Computed values

Compound	Symmetry	System	Theory	Remark	Result
TaSe$_{2}$	-	sheet	MS2	-	average DOS within approximately ±0.2 eV of the Fermi level 0.777 states/eV per atom
AuGaTe$_{2}$	P$\bar{3}$m1, #164	in the unit cell of AuAlTe$_{2}$	DFT (PBEsol)	-	average DOS within approximately ±0.2 eV of the Fermi level 0.419 states/eV per atom; average Fermi velocity 7.683 10⁵ m/s
MoCo$_{2}$Ni	Pmm2, #25	in the unit cell of MnCo$_{2}$Ni	RPBE	-	average DOS within approximately ±0.2 eV of the Fermi level 1.133 states/eV per atom; average Fermi velocity 2.538 10⁵ m/s; spin polarisation near the Fermi level -19.00 %; maximum local spin moment 1.213 μB
HfZrCrN3	P3m1	on the lattice of HfZrTiN3	DFT-LDA	-	average DOS within approximately ±0.2 eV of the Fermi level 0.355 states/eV per atom; spin polarisation near the Fermi level -4.50 %; maximum local spin moment 2.208 μB
TiTaW$_{2}$Mo$_{4}$	P4/mmm, #123	-	DFT (PBEsol)	-	average DOS within approximately ±0.2 eV of the Fermi level 0.573 states/eV per atom; modulus of rigidity (Hill average) 113.1 GPa; E$_{VRH}$ 296.7 GPa; elastic stiffness c11 402.1 GPa; elastic stiffness c12 214.8 GPa; elastic stiffness c13 170.8 GPa
delta′-NbN	P6$_{3}$/mmc, #194	(0001) in-plane biaxial strain of +3%	DFT-LDA	-	average DOS within approximately ±0.2 eV of the Fermi level 0.259 states/eV per atom; average Fermi velocity 4.975 10⁵ m/s; strain energy 41.43 meV atom⁻¹; avg. in-plane stress (+ = tension) 20.67 GPa
TaNbSe5	Pm	-	DFT (PBE)	-	average DOS within approximately ±0.2 eV of the Fermi level 0.614 states/eV per atom
LiRuIn2	Fm-3m	-	PBEsol+SOC	-	average DOS within approximately ±0.2 eV of the Fermi level 0.491 states/eV per atom; average Fermi velocity 6.349 10⁵ m/s
BaPbSn$_{2}$Se$_{6}$	P4/mmm, #123	-	DFT-LDA	-	average DOS within approximately ±0.2 eV of the Fermi level 0.424 states/eV per atom
Ni2PAs	P-6m2	+2% biaxial strain in the (0001) plane	DFT (PBEsol)	-	average DOS within approximately ±0.2 eV of the Fermi level 0.561 states/eV per atom; strain energy 8.704 meV atom⁻¹; avg. in-plane stress (+ = tension) 5.277 GPa
CaCu5	P6/mmm	+1% biaxial strain in the (11-20) plane	DFT (r2SCAN)	-	average DOS within approximately ±0.2 eV of the Fermi level 0.398 states/eV per atom
Pb$_{2}$Cd	I4/mmm, #139	-	DFT (PBE)	doubtful	average DOS within approximately ±0.2 eV of the Fermi level 0.376 states/eV per atom
Co$_{2}$NiSi$_{6}$	I4/mmm, #139	uniaxial [100] strain of -2%	DFT (PBE)	-	average DOS within approximately ±0.2 eV of the Fermi level 0.256 states/eV per atom; strain energy 3.361 meV atom⁻¹; σ (uniaxial, tension positive) -3.906 GPa
Ti2GaAl	Pmmm	-2% biaxial strain in the (001) plane	DFT-LDA	-	average DOS within approximately ±0.2 eV of the Fermi level 0.831 states/eV per atom
TiNb$_{3}$Ru$_{4}$	P4/mmm, #123	-	DFT (r2SCAN)	-	average DOS within approximately ±0.2 eV of the Fermi level 1.063 states/eV per atom
VPtNi	Imm2, #44	-	RPBE	-	average DOS within approximately ±0.2 eV of the Fermi level 0.869 states/eV per atom; average Fermi velocity 3.380 10⁵ m/s